Calculations on Nb on W's site in free-standing monolayer 2H-WS2 with rev-vdW-DF2 (remark: a lower bound, as the guest's own compounds aren't counted; not checked against measurements) yield a formation energy of the neutral defect under W-rich conditions, with μ_Nb referenced to bcc Nb of -0.48 eV and a formation energy of the neutral defect under S-rich conditions, with μ_Nb referenced to bcc Nb of -2.97 eV.
With rev-vdW-DF2, we obtain for Re_W in free-standing monolayer 2H-WSe₂ under 2% biaxial compressive strain (remark: not checked against measurements) a formation enthalpy of the neutral defect with respect to hcp Re and bcc W of 1.52 eV.
With r²SCAN+rVV10, we obtain for Ir_Pt defect in a free-standing 1T-PtS₂ monolayer (remark: a lower bound, as the guest's own compounds aren't counted; not checked against measurements) a formation energy at q = 0 under platinum-rich conditions with face-centered cubic iridium as the Ir source of 0.71 eV and a formation energy at q = 0 under sulfur-rich conditions with face-centered cubic iridium as the Ir source of -0.39 eV.
With r²SCAN+rVV10, we obtain for free-standing 1T-ZrS₂ ML with OH in place of one S atom (remark: depends on the cell's size; not checked against measurements) a formation energy when neutral (from O2 gas, H2 gas and α-S) of -1.86 eV.
Calculations on O adsorbed on free-standing single-layer SnO with HSE06 (remark: not checked against measurements) yield a defect formation energy in the neutral charge state, with the chemical potential set by O₂ gas of -1.03 eV, a formation energy of the neutral defect under Sn-rich conditions of 1.32 eV and a formation energy of the neutral defect under O-rich conditions of -1.03 eV.
Calculations on S-site NH₂ substitutional in a freestanding trigonal-prismatic (2H) MoS₂ monolayer with HSE06 (remark: a lower bound, as the guest's own compounds aren't counted; not checked against measurements) yield a zero-charge formation energy under molybdenum-rich conditions, with nitrogen from N₂ gas and hydrogen from H₂ gas of -0.01 eV and a zero-charge formation energy under sulfur-rich conditions, with nitrogen from N₂ gas and hydrogen from H₂ gas of 1.45 eV.
Calculations on Hf_Te defect in a free-standing 2H-MoTe₂ monolayer with r²SCAN+rVV10 (remark: not checked against measurements) yield a formation energy when neutral (from hcp Hf and solid Te) of 2.13 eV.
With rev-vdW-DF2, we obtain for Ga adsorbed on free-standing single-layer GaS (remark: not checked against measurements) an energy of formation when neutral, from solid gallium of 1.69 eV, a formation energy of the neutral defect under Ga-rich conditions of 1.69 eV and a formation energy of the neutral defect under S-rich conditions of 2.97 eV.
Calculations on Au_Pd point defect in a free-standing Cairo-pentagonal PdS₂ monolayer with rev-vdW-DF2 (remark: a lower bound, as the guest's own compounds aren't counted; not checked against measurements) yield a formation energy at q = 0 under sulfur-rich conditions with face-centered cubic gold as the Au source of 0.78 eV and a formation energy at q = 0 under palladium-rich conditions with face-centered cubic gold as the Au source of 1.37 eV.
With rev-vdW-DF2, we obtain for Zr_Hf defect in a free-standing 1T-HfS₂ monolayer (remark: not checked against measurements) a formation energy when neutral (from hcp Zr and hcp Hf) of 0.02 eV.
With rev-vdW-DF2, we obtain for intralayer interstitial Ti in free-standing monolayer PtSe₂ (1T phase) (remark: not checked against measurements) a neutral formation energy referenced to hcp Ti of -0.72 eV.
With r²SCAN+rVV10, we obtain for Si_N defect in a freestanding h-BN monolayer (remark: depends on the cell's size; a lower bound, as the guest's own compounds aren't counted; not checked against measurements) a defect formation energy in the neutral charge state, B-rich limit, bulk diamond-cubic Si as the Si reservoir of 5.11 eV and a defect formation energy in the neutral charge state, N-rich limit, bulk diamond-cubic Si as the Si reservoir of 7.80 eV.
With rev-vdW-DF2, we obtain for Mo adatom on free-standing monolayer 2H-MoSe₂ (remark: the same atoms are lower as another defect; not checked against measurements) a neutral defect formation energy referenced to bcc Mo of 5.61 eV, a formation energy of the neutral defect under Mo-rich conditions of 5.61 eV and a formation energy of the neutral defect under Se-rich conditions of 7.46 eV.
Calculations on O_S defect in a free-standing 1T-SnS₂ monolayer with HSE06 (remark: a lower bound, as the guest's own compounds aren't counted; not checked against measurements) yield an energy of formation when neutral, tin-rich, taking oxygen from O₂ gas of -1.93 eV and an energy of formation when neutral, sulfur-rich, taking oxygen from O₂ gas of -1.25 eV.
With r²SCAN+rVV10, we obtain for Re_Zr defect in a free-standing 1T-ZrSe₂ monolayer (remark: not checked against measurements) a formation energy when neutral (from hcp Re and hcp Zr) of 4.78 eV.
Calculations on OH on Se's site in free-standing monolayer 1T-HfSe2 with rev-vdW-DF2 (remark: depends on the cell's size; a lower bound, as the guest's own compounds aren't counted; not checked against measurements) yield a zero-charge formation energy under hafnium-rich conditions, with oxygen from O₂ gas and hydrogen from H₂ gas of -4.02 eV and a zero-charge formation energy under selenium-rich conditions, with oxygen from O₂ gas and hydrogen from H₂ gas of -2.10 eV.
With r²SCAN+rVV10, we obtain for Bi_Ga defect in a free-standing GaSe monolayer (remark: a lower bound, as the guest's own compounds aren't counted; not checked against measurements) an E_f(q = 0), Ga-rich, μ_Bi = μ(solid Bi) of 2.34 eV and an E_f(q = 0), Se-rich, μ_Bi = μ(solid Bi) of 1.08 eV.
With r²SCAN+rVV10, we obtain for Au adatom on free-standing monolayer 2H-WTe₂ (remark: not checked against measurements) an E_f(q = 0), μ_Au = μ(fcc Au) of 2.51 eV.
With rev-vdW-DF2, we obtain for interstitial Si inside the layer in free-standing monolayer MoSi2N4 (remark: the same atoms are lower as another defect; not checked against measurements) a formation energy when neutral (from diamond-structure Si) of 7.48 eV.
Calculations on an adatom of Sn on free-standing monolayer SnS (puckered) with rev-vdW-DF2 (remark: not checked against measurements) yield a charge-neutral formation energy, α-Sn reference of 1.57 eV, a formation energy of the neutral defect under Sn-rich conditions of 1.57 eV and a formation energy of the neutral defect under S-rich conditions of 2.40 eV.